* a Σ5(210) grain boundary in Cu with its roomy atom taken out and S for its tight atom: LDA (CP2K, on a learned potential's structure, mesh ang: 28, transmission mesh ang: 130) specific resistance 0.748 fΩ m²
* boron incorporated on the silicon site surrounded by 2 Ti, 2 Ge and 2 Si (plane 1, site 3) in sample 4 of Si$_{0.5}$Ge$_{0.5}$ contacted with amorphous Ti$_{0.33}$(Si,Ge)0.67: r²SCAN volume added by the dopant -9.79 Å³, energy left once the dopant is taken out 0.00046 eV, volume change left once the dopant is taken out, in size 0.082 Å³
* oxygen on Mo(110), after 1000 L of O2 at 250 K: BEEF-vdW (VASP) adsorption energy of the last O atoms -3.06 eV, mean O adsorption energy -3.61 eV
* selenium impurity occupying germanium site 7 in plane 4, surrounded by 1 Ge and 3 Si, at an amorphous Ti$_{0.50}$(Si,Ge)0.50 contact on Si$_{0.5}$Ge$_{0.5}$ (wide sample 3): r²SCAN volume added by the dopant 14.2 Å³, energy left once the dopant is taken out 0.00087 eV, volume change left once the dopant is taken out, in size 0.083 Å³
* Ga hopping along Si⁰-Si³⁺-O at a Si(110)/SiO2 interface, model A (entry 34: Si-Si 2.42 Å, Si-O-Si 143°): HSE06 (CP2K, on relaxed structures, cutoff ry: 1600, force limit: 0.035, spin orbit: False, test path: True) migration barrier 1.68 eV
* oxygen on the (111) face of rhodium after a 300-langmuir dose of O$_2$ at 600 K: r2SCAN (VASP) adsorption energy of the last O atoms -1.06 eV, mean O adsorption energy -1.78 eV
* S substituting for Ge in the amorphous layer at the Ti$_{0.50}$(Si,Ge)0.50/Si$_{0.5}$Ge$_{0.5}$ interface (site 3, coordinated by 4 Ti and 3 Si, wide sample 3): a tunnelling model on HSE06 + spin-orbit coupling log10 of the contact resistivity in Ω cm² -8.85
* reaction in which GeH(NH$_2$) inserts into the bond between H$_3$Si and chlorine: CCSD(T) at the basis limit insertion barrier 61.04 kJ/mol, reaction energy -77.69 kJ/mol
* sample 1 of the contact of amorphous Ti$_{0.50}$Si$_{0.50}$ on silicon with Si replaced by B at plane 4, site 1 (4 Si neighbours): r²SCAN volume added by the dopant -12.5 Å³, energy left once the dopant is taken out 0.00048 eV, volume change left once the dopant is taken out, in size 0.0081 Å³
* a (21-30) grain boundary in Ru with O in hole 1: r2SCAN (our DFT code, on a learned potential's structure, mesh ang: 32) segregation energy per defect -2.18 eV, boundary energy 0.81 J/m²
* oxygen adsorbed on a single atomic layer of ruthenium on rhenium (0001) after a dose of 15 langmuir of O$_2$ at 400 kelvin: kinetic Monte Carlo on BEEF-vdW (VASP) oxygen coverage 0.55 ML
* oxygen on a monolayer of Tc on Cu on Tc(0001): HSE06 (VASP, free layers: 2, k points: 12, layers: 4) O adsorption energy at 1/4 ML -4.02 eV, change in work function at 1/4 ML -0.26 eV
* oxygen on the (0001) face of osmium after a 1.38-langmuir dose of O$_2$ at 350 K: BEEF-vdW (VASP) adsorption energy of the last O atoms -1.95 eV, mean O adsorption energy -2.34 eV
* Ga_Si defect at film site 1 of Si/a-Ti$_{0.50}$Si$_{0.50}$ interface sample 6 (coordination environment: 2 Ti, 4 Si): r²SCAN volume added by the dopant 3.24 Å³, energy left once the dopant is taken out 0.00052 eV, volume change left once the dopant is taken out, in size 0.061 Å³
* formation of H$_3$Si–GaF–OH from GaF and H$_3$Si–OH by insertion: CCSD(T) at the basis limit binding energy of the complex 30.67 kJ/mol, insertion barrier 139.30 kJ/mol, reaction energy 25.55 kJ/mol
* oxygen on the (110) face of tungsten after a 16.9-langmuir dose of O$_2$ at 300 K: kinetic Monte Carlo on r2SCAN (VASP) oxygen coverage 0.35 ML